compound & symmetry & system & theory & remark & result \\
\hline
Pd5Pt3Si4 & I-42m & - & HISS & - & density of states within about 0.4 eV of the Fermi energy 0.248 states/eV per atom; highest Gamma-point phonon wavenumber of the calculated cell 416.7 cm-1 \\
AlSiS & R-3m & ε_biax = +0.75% in the (0001) plane & PBEsol on HSE06 bands + spin-orbit coupling & doubtful & electron mobility (directional average, 300 K) 56.82 cm²/Vs; μ_n (300 K, normal to strain plane) 41.85 cm²/Vs; hole mobility μ_⊥ at 300 K (perpendicular to the strain plane) 0.000 cm²/Vs \\
CsYTe2 & R3m & - & PET-OMat-S (machine-learned potential) & without LO-TO splitting & highest-frequency Γ mode without LO–TO splitting 170 cm-1 \\
K2CaTiS4 & P2/m & - & r²SCAN & - & average electron effective mass 0.82 m0 \\